{"compound": "AgAsSc2Se2", "space_group": "I-4m2", "system": "uniaxial strain ∥ [100]: +3%", "method": "DD-r²SCANH", "calculated band-gap energy [eV]": 2.11}